hybrid DFT (HSE06) predicts that a (11-20) slab of HfTiNbN3 (space group P3m1) (4.6 Å film) has an electron work function of 3.39 eV.

DFT (r2SCAN) gives a (0001) slab of D019 Ti3Sn (space group P63/mmc) (9.4 Å film) an electron work function of 4.34 eV.

DFT (PBEsol) predicts that a (110) slab of Ti2NbSn (space group Ama2) (6.4 Å film) has an electron work function of 3.85 eV.

HSEsol gives a (11-20) slab of V4Cr2Mn3 (space group P-3m1) (8.0 Å film) an electron work function of 4.86 eV.